Calculated properties

r²SCAN with semicore states gives an O atom (bonded to 3 In at 2.08 to 2.10 Å) in amorphous phase of In-Ga-Zn-O with 3:2:1 cation stoichiometry (defect-free, melt-quenched sample 5) (remark: such values missed their lab check; a learned potential made the glass) a ¹⁷O quadrupole coupling constant (C_Q) of 4.70 MHz.

r2SCAN predicts that an O atom (neighbours Ga at 1.86 Å (which has 4 O), Ga at 1.87 Å (4 O), Ga at 1.92 Å (4 O); 2.07 Å from the defect) at an O vacancy (charge +2; the missing O was bonded to 3 Ga; nearest metals Ga at 2.1 Å, Ga at 2.2 Å, Ga at 3.0 Å, Ga at 3.1 Å and Ga at 3.3 Å) in amorphous-phase Ga2O3 (remark: such values missed their lab check; a learned potential made the glass) has a ¹⁷O quadrupole coupling constant (C_Q) of 7.24 MHz and an asymmetry η_Q of the quadrupole coupling tensor of 0.23.

LAK on r²SCAN geometries predicts that an O atom (bonded to 3 In and 1 Zn; 2.89 Å from the defect) at an O vacancy holding one H (charge -1; as H on metal; the missing O was bonded to 1 In and 2 Ga; nearest metals Ga at 1.6 Å, In at 1.7 Å, Ga at 2.1 Å, In at 3.5 Å and In at 3.6 Å) in amorphous phase of In-Ga-Zn-O with 4:1:1 cation stoichiometry (remark: such values missed their lab check; a learned potential made the glass; it may ionize in a larger cell; metals trap two of the electrons, and in HSE06 such forms are almost never as stable as charge +1) has a ¹⁷O quadrupole coupling constant (C_Q) of -2.00 MHz.

HSE06 on r²SCAN geometries gives an O atom (bonded to 3 In and 1 Zn; 3.78 Å from the defect) at interstitial H (charge -1; as a hydroxyl; nearest metals In at 2.4 Å, In at 2.7 Å, In at 2.7 Å, In at 3.0 Å and Ga at 3.2 Å) in amorphous phase of In-Ga-Zn-O with 3:1:1 cation stoichiometry (remark: such values missed their lab check; a learned potential made the glass; the structure isn't a minimum in HSE06; it may ionize in a larger cell; metals trap two of the electrons, and in HSE06 such forms are almost never as stable as charge +1) a ¹⁷O quadrupole coupling constant (C_Q) of -2.97 MHz.

r²SCAN with semicore states predicts that an O atom (bonded to 4 Ga at 1.86 to 2.18 Å) in a-GaZnO (Ga:Zn = 5:1) (defect-free, melt-quenched sample 4) (remark: such values missed their lab check; a learned potential made the glass) has a ¹⁷O quadrupole coupling constant (C_Q) of 3.29 MHz.

HSE06 on r²SCAN geometries predicts that an O atom (bonded to 3 In and 1 Zn; 2.72 Å from the defect) at an O vacancy (charge +2; the missing O was bonded to 2 In and 2 Zn; nearest metals In at 2.3 Å, In at 2.6 Å, Zn at 2.7 Å, Zn at 3.0 Å and Zn at 3.1 Å) in amorphous In-Ga-Zn oxide (In:Ga:Zn = 2:1:3) (remark: such values missed their lab check; a learned potential made the glass) has a ¹⁷O quadrupole coupling constant (C_Q) of 2.38 MHz.

LAK on r²SCAN geometries gives an O atom (bonded to 2 In and 1 Zn; 2.73 Å from the defect) at an O vacancy with one H 2.1 Å away (charge -1; as H on metal; the missing O was bonded to 2 In and 2 Zn; the metals nearest to the vacant site are In at 1.4 Å, Zn at 2.2 Å, Zn at 2.6 Å, Zn at 2.7 Å and In at 2.7 Å) in amorphous phase of In-Ga-Zn-O with 5:1:6 cation stoichiometry (remark: such values missed their lab check; a learned potential made the glass; the structure isn't a minimum in HSE06; it may ionize in a larger cell; metals trap two of the electrons, and in HSE06 such forms are almost never as stable as charge +1) a ¹⁷O quadrupole coupling constant (C_Q) of 3.77 MHz.

r2SCAN predicts that an O atom (bonded to 2 Ga and 2 Zn; 2.59 Å from the defect) at interstitial H (charge -1; as a hydroxyl; nearest metals Ga at 2.4 Å, Ga at 2.6 Å, Ga at 2.6 Å, Zn at 2.7 Å and Zn at 2.8 Å) in amorphous In-Ga-Zn oxide (In:Ga:Zn = 1:1:4) (remark: such values missed their lab check; a learned potential made the glass; it may ionize in a larger cell; metals trap two of the electrons, and in HSE06 such forms are almost never as stable as charge +1; includes a lasting rearrangement of the glass) has a ¹⁷O quadrupole coupling constant (C_Q) of 4.44 MHz and an asymmetry η_Q of the quadrupole coupling tensor of 0.38.

LAK on r²SCAN geometries predicts that an O atom (bonded to 1 Ga and 2 Zn at 1.79 to 1.97 Å) in a-GaZnO (Ga:Zn = 1:2) (defect-free, melt-quenched sample 3) (remark: such values missed their lab check; a learned potential made the glass) has a ¹⁷O quadrupole coupling constant (C_Q) of 3.06 MHz.

LAK on r²SCAN geometries predicts that an O atom (bonded to 3 In and 1 Zn at 1.98 to 2.21 Å) in amorphous phase of In-Ga-Zn-O with 1:3:2 cation stoichiometry (defect-free, melt-quenched sample 6) (remark: such values missed their lab check; a learned potential made the glass; the sign means little, as η is near 1) has a ¹⁷O quadrupole coupling constant (C_Q) of 2.13 MHz.

LAK on r²SCAN geometries predicts that an O atom (bonded to 2 Ga and 1 Zn; to 2 Ga without the defect; 3.38 Å from the defect) at an O vacancy (charge +2; the missing O was bonded to 2 Ga and 1 Zn; nearest metals Ga at 2.0 Å, Ga at 2.4 Å, Zn at 2.9 Å, Ga at 3.0 Å and Zn at 3.7 Å) in a-GaZnO (Ga:Zn = 2:1) (remark: such values missed their lab check; a learned potential made the glass; includes a lasting rearrangement of the glass) has a ¹⁷O quadrupole coupling constant (C_Q) of 3.89 MHz.

r²SCAN with semicore states predicts that an O atom (bonded to 1 In and 2 Ga at 1.87 to 2.16 Å) in a-InGaO (In:Ga = 1:2) (defect-free, melt-quenched sample 8) (remark: such values missed their lab check; a learned potential made the glass) has a ¹⁷O quadrupole coupling constant (C_Q) of 4.88 MHz.

HSE06 on r²SCAN geometries predicts that an O atom (bonded to 3 In; 3.26 Å from the defect) at an O vacancy holding one H (charge +1; as H on metal; the missing O was bonded to 1 In, 1 Ga and 1 Zn; nearest metals Ga at 1.8 Å, Zn at 2.0 Å, In at 2.2 Å, In at 3.3 Å and In at 3.7 Å) in amorphous In-Ga-Zn oxide (In:Ga:Zn = 10:1:1) (remark: such values missed their lab check; a learned potential made the glass; the structure isn't a minimum in HSE06) has a ¹⁷O quadrupole coupling constant (C_Q) of 2.58 MHz.

LAK on r²SCAN geometries predicts that an O atom (bonded to 2 Ga and 1 Zn at 1.84 to 1.91 Å) in amorphous In-Ga-Zn oxide (In:Ga:Zn = 1:3:6) (defect-free, quenched sample 8) (remark: such values missed their lab check; a learned potential made the glass) has a ¹⁷O quadrupole coupling constant (C_Q) of 5.34 MHz.

r2SCAN predicts that an O atom (bonded to 2 In and 2 Zn; 2.83 Å from the defect) at an O vacancy holding one H (charge +1; as H on metal; the missing O was bonded to 1 In and 3 Zn; nearest metals Zn at 2.1 Å, Zn at 2.2 Å, Zn at 2.4 Å, In at 2.4 Å and Zn at 3.1 Å) in a-InZnO (In:Zn = 1:5) (remark: such values missed their lab check; a learned potential made the glass) has a ¹⁷O quadrupole coupling constant (C_Q) of 1.57 MHz and an asymmetry η_Q of the quadrupole coupling tensor of 0.48.

r²SCAN with semicore states predicts that an O atom (bonded to 3 In and 1 Zn at 2.07 to 2.14 Å) in amorphous In-Zn oxide (In:Zn = 2:1) (defect-free, quenched sample 6) (remark: such values missed their lab check; a learned potential made the glass) has a ¹⁷O quadrupole coupling constant (C_Q) of 3.21 MHz.

LAK on r²SCAN geometries predicts that an O atom (bonded to 1 In, 1 Ga and 2 Zn at 1.92 to 2.29 Å) in amorphous phase of In-Ga-Zn-O with 2:3:1 cation stoichiometry (defect-free, melt-quenched sample 5) (remark: such values missed their lab check; a learned potential made the glass) has a ¹⁷O quadrupole coupling constant (C_Q) of -2.15 MHz.

r2SCAN predicts that an O atom (bonded to 3 In; 3.56 Å from the defect) at an O vacancy (charge +2; the missing O was bonded to 1 In, 1 Ga and 2 Zn; nearest metals Ga at 2.5 Å, In at 2.6 Å, Zn at 2.6 Å, Zn at 3.4 Å and Ga at 3.5 Å) in amorphous In-Ga-Zn oxide (In:Ga:Zn = 1:2:1) (remark: such values missed their lab check; a learned potential made the glass) has a ¹⁷O quadrupole coupling constant (C_Q) of 3.72 MHz and an asymmetry η_Q of the quadrupole coupling tensor of 0.58.

HSE06 on r²SCAN geometries predicts that an O atom (bonded to 3 In and 1 Zn; 2.98 Å from the defect) at interstitial H (charge +1; as a hydroxyl; nearest metals Zn at 2.2 Å, In at 2.6 Å, In at 2.7 Å, In at 2.7 Å and In at 2.9 Å) in a-InZnO (In:Zn = 1:1) (remark: such values missed their lab check; a learned potential made the glass) has a ¹⁷O quadrupole coupling constant (C_Q) of 3.66 MHz.

LAK on r²SCAN geometries gives an O atom (bonded to 4 In; 3.51 Å from the defect) at an O vacancy (charge 0; the missing O was bonded to 2 In and 2 Ga; nearest metals Ga at 1.5 Å, Ga at 1.7 Å, In at 2.5 Å, In at 2.7 Å and In at 3.6 Å) in amorphous In-Ga oxide (In:Ga = 3:1) (remark: such values missed their lab check; a learned potential made the glass) a ¹⁷O quadrupole coupling constant (C_Q) of -1.53 MHz.

r²SCAN with semicore states gives an O atom (bonded to 1 In and 2 Ga at 1.83 to 2.08 Å) in amorphous In-Ga-Zn oxide (In:Ga:Zn = 1:4:1) (defect-free, quenched sample 7) (remark: such values missed their lab check; a learned potential made the glass) a ¹⁷O quadrupole coupling constant (C_Q) of 5.10 MHz.

LAK on r²SCAN geometries gives an O atom (bonded to 2 Ga and 1 Zn; 2.78 Å from the defect) at an O vacancy holding one H (charge +1; as H on metal; the missing O was bonded to 2 Ga and 1 Zn; nearest metals Zn at 1.9 Å, Ga at 2.0 Å, Ga at 3.1 Å, Zn at 3.3 Å and Zn at 3.5 Å) in a-GaZnO (Ga:Zn = 1:1) (remark: such values missed their lab check; a learned potential made the glass) a ¹⁷O quadrupole coupling constant (C_Q) of 5.32 MHz.

LAK on r²SCAN geometries predicts that an O atom (bonded to 2 In and 1 Ga; 2.86 Å from the defect) at interstitial H (charge -1; as a hydroxyl; nearest metals In at 2.5 Å, Ga at 2.6 Å, In at 2.6 Å, In at 2.7 Å and In at 3.3 Å) in amorphous In-Ga oxide (In:Ga = 2:1) (remark: such values missed their lab check; a learned potential made the glass; metals trap two of the electrons, and in HSE06 such forms are almost never as stable as charge +1) has a ¹⁷O quadrupole coupling constant (C_Q) of 4.05 MHz.

r2SCAN gives an O atom (bonded to 2 In and 2 Zn; 2.89 Å from the defect) at interstitial H (charge -1; as H on metal; nearest metals Zn at 1.8 Å, In at 2.0 Å, In at 2.1 Å, Zn at 2.9 Å and Zn at 2.9 Å) in a-InZnO (In:Zn = 1:2) (remark: such values missed their lab check; a learned potential made the glass; usually not the lowest form at this charge; includes a lasting rearrangement of the glass) a ¹⁷O quadrupole coupling constant (C_Q) of -1.07 MHz and an asymmetry η_Q of the quadrupole coupling tensor of 0.24.

r²SCAN with semicore states gives an O atom (bonded to 2 In and 1 Ga at 1.86 to 2.09 Å) in amorphous In-Ga-Zn oxide (In:Ga:Zn = 1:1:2) (defect-free, quenched sample 8) (remark: such values missed their lab check; a learned potential made the glass) a ¹⁷O quadrupole coupling constant (C_Q) of 5.53 MHz.

HSE06 on r²SCAN geometries predicts that an O atom (neighbours Ga at 1.91 Å (which has 4 O), Zn at 1.96 Å (4 O), Zn at 1.98 Å (3 O), Zn at 1.98 Å (3 O); 2.64 Å from the defect) at an O vacancy holding one H (charge +1; as H on metal; the missing O was bonded to 5 Zn; nearest metals Zn at 2.1 Å, Zn at 2.1 Å, Zn at 2.4 Å, Zn at 2.4 Å and Zn at 2.8 Å) in a-GaZnO (Ga:Zn = 1:5) (remark: such values missed their lab check; a learned potential made the glass; the sign means little, as η is near 1) has a ¹⁷O quadrupole coupling constant (C_Q) of -2.64 MHz and an asymmetry η_Q of the quadrupole coupling tensor of 0.90.

r2SCAN predicts that an O atom (bonded to 1 In, 1 Ga and 1 Zn; to 2 In, 1 Ga and 1 Zn without the defect; 2.38 Å from the defect) at an O vacancy (charge +2; the missing O was bonded to 2 In and 1 Zn; nearest metals In at 2.3 Å, Zn at 2.6 Å, Zn at 2.8 Å, In at 2.9 Å and Zn at 3.2 Å) in amorphous phase of In-Ga-Zn-O with 2:1:2 cation stoichiometry (remark: such values missed their lab check; a learned potential made the glass) has a ¹⁷O quadrupole coupling constant (C_Q) of 4.34 MHz and an asymmetry η_Q of the quadrupole coupling tensor of 0.68.

LAK on r²SCAN geometries gives an O atom (bonded to 1 In and 2 Ga at 1.81 to 2.12 Å) in a-InGaO (In:Ga = 1:5) (defect-free, melt-quenched sample 4) (remark: such values missed their lab check; a learned potential made the glass) a ¹⁷O quadrupole coupling constant (C_Q) of 5.44 MHz.

LAK on r²SCAN geometries gives an O atom (bonded to 1 In and 2 Ga at 1.84 to 2.18 Å) (the higher in coupling of 2 such) in a-InGaO (In:Ga = 1:1) (defect-free, melt-quenched sample 7) (remark: such values missed their lab check; a learned potential made the glass) a ¹⁷O quadrupole coupling constant (C_Q) of 4.35 MHz.

r2SCAN gives an O atom (bonded to 1 In, 1 Ga and 2 Zn; 3.27 Å from the defect) at an O vacancy (charge +2; the missing O was bonded to 1 Ga and 2 Zn; nearest metals Zn at 2.1 Å, Ga at 2.1 Å, Zn at 2.9 Å, In at 2.9 Å and Ga at 3.1 Å) in amorphous InGaZnO4 (cooled at 3 K/ps) (remark: such values missed their lab check; a learned potential made the glass; includes a lasting rearrangement of the glass) a ¹⁷O quadrupole coupling constant (C_Q) of 3.30 MHz and an asymmetry η_Q of the quadrupole coupling tensor of 0.41.

LAK on r²SCAN geometries gives an O atom (bonded to 3 In at 2.08 to 2.15 Å) in a-InZnO (In:Zn = 5:1) (defect-free, melt-quenched sample 6) (remark: such values missed their lab check; a learned potential made the glass; the sign means little, as η is near 1) a ¹⁷O quadrupole coupling constant (C_Q) of 2.43 MHz.